* Zr7C3N4 [Cm], As substituting for N (site 2 of 4), 1 in 12: r2SCAN density of states within about 0.4 eV of the Fermi energy 0.247 states/eV per atom
* intermetallic PdAl [P213, No. 198], (110) surface plane, 6.9 Å thin film: optB88-vdW density of states within about 0.2 eV of the Fermi energy 0.440 states/eV per atom
* Cs2Rh2NiS4 (cesium rhodium nickel sulfide) [Fmmm, No. 69]: HSE06 net magnetization 0.22 Bohr magnetons per atom
* Mo2Si3C5 [Cm, No. 8], neutral Si-on-Mo antisite, calculated in a cell of 30 atoms: HISS density of states within about 0.4 eV of the Fermi energy 0.078 states/eV per atom
* intermetallic CoNi3Cu4 [Fmm2, No. 42]: EAM (force field) VRH shear modulus G 63.98 GPa, aggregate Young's modulus Y (VRH) 165.1 GPa, highest Gamma-point phonon wavenumber of the calculated cell 298.2 cm⁻¹, E_mix (ref. NiCu and CoCu, both Pmma) 0.424 meV atom⁻¹, Poisson's ratio (Hill) 0.290, longitudinal wave velocity of the polycrystalline aggregate 4.955 km/s
* Ni5GaAs (nickel gallium arsenide) [P4/mmm, No. 123]: r2SCAN density of states within about 0.4 eV of the Fermi energy 0.424 states/eV per atom
* intermetallic Fe3Pt4Ni2 [C2/m, No. 12], (100) surface plane, 7.8 Å thin film: MACE-MPA-0 (machine-learned potential) surface energy γ 2.09 J/m²
* intermetallic TaNb [Fd-3m, No. 227], Hf at the Nb position, 1/16 substitution: r2SCAN unit cell dimension a 6.623 Å, avg. dopant–NN distance (8 neighbors) 2.922 Å, ΔV_atom/V_atom 0.559 %
* CaTaAs2 (calcium tantalum arsenide) [R-3m, No. 166], Sr at the Ca position, 1/7 substitution: r2SCAN density of states within about 0.4 eV of the Fermi energy 0.422 states/eV per atom
* W3Ti5Si8 (tungsten titanium silicide) [Pmm2, No. 25], neutral vacancy on the Si sublattice (site 3 of 4), calculated in a cell of 32 atoms: r2SCAN mean outward displacement of first-shell atoms from the defect site -0.015 Å, maximum change in position of a host atom 0.301 Å
* intermetallic MgY2Sc [P4/mmm, No. 123]: r2SCAN unit cell dimension a 3.661 Å, length of lattice vector c 8.542 Å, theoretical density 3.584 g cm⁻³, average nearest-neighbor distance 3.352 Å, min. internuclear distance 3.348 Å
* intermetallic CaZnGa3 [I-4m2, No. 119], (100) surface plane, 4.2 Å thin film: LDA (remark: doubtful: it includes the strain energy of another functional's geometry) surface energy γ 1.03 J/m²
* SrZrAs2O8 [C2/m, No. 12], Si at the As position, 1/6 substitution: r2SCAN+D3(BJ) total spin magnetic moment of the cell 1 μB, highest spin moment of any atom 0.651 μB
* NaAg3ZrSe4 [P-43m], neutral Se vacancy, 36-atom cell: HSE06 calculated maximum gap around the Fermi energy 2.490 eV, calculated gap between the highest occupied and lowest unoccupied levels 2.490 eV
* intermetallic Ta2Nb5Pd [I4/mmm, No. 139]: mTASK density of states within about 0.4 eV of the Fermi energy 0.896 states/eV per atom
* Gd2S3-type Y2O3, (001) surface plane, 12.8 Å thin film: r2SCAN+rVV10 conduction band minimum below the vacuum level 1.44 eV; vs lab value: Y2O3 (Ia-3): electron affinity = 1.84 eV
* intermetallic Co2Ni3 [C2/m, No. 12]: MACE-MPA-0 (machine-learned potential) formation energy -0.01 eV per atom
* LaY5As6 (lanthanum yttrium arsenide) [C2/m, No. 12], (010) surface plane, 18.5 Å thin film: r2SCAN+SOC (remark: doubtful: it includes the strain energy of another functional's geometry) surface energy γ 1.48 J/m²
* NiCu3 [P4/mmm], (110) surface, 7.1 Å film: PBEsol surface energy γ 2.06 J/m²
* intermetallic La3ScNi8 [Cm, No. 8], neutral vacancy on the La sublattice (next to 1 La, 12 Ni and 3 Sc), calculated in a cell of 36 atoms: r2SCAN density of states within about 0.4 eV of the Fermi energy 0.668 states/eV per atom
* L12 Fe3Ga, Cr at the Ga position, 1/8 substitution: PBEsol (remark: doubtful) density of states within about 0.4 eV of the Fermi energy 0.799 states/eV per atom, spin polarization near the Fermi level -16.69 %, total spin magnetic moment of the cell 49.84 μB, highest spin moment of any atom 2.273 μB
* intermetallic SrLa5Ag6, (010) thin film, ~8 Å thick ({110} of the parent cubic lattice), outermost Ag replaced by Mg: HSE06 WF 3.55 eV
* trigonal LiNbO3, neutral vacancy on the Nb sublattice, calculated in a cell of 40 atoms: PBEsol total spin magnetic moment of the cell 5 μB, highest spin moment of any atom 0.818 μB
* intermetallic Fe2Co2PtNi [P-3m1, No. 164]: PET-OMat-S (machine-learned potential) VRH shear modulus G 65.63 GPa, aggregate Young's modulus Y (VRH) 176.2 GPa, elastic modulus C11 336.9 GPa, elastic modulus C12 132.9 GPa, elastic modulus C13 89.85 GPa, elastic modulus C33 379.2 GPa